DFT results

Compound & Space group & System & Method & Formation energy E_f [eV] \\
\hline
ordered Ga0.75Al0.25As0.5Sb0.5 & C2, No. 5 & neutral arsenic vacancy (next to 2 Al and 2 Ga), 48-atom cell, from the pure elements & PET-OMAD-S (machine-learned potential) & 2.94 \\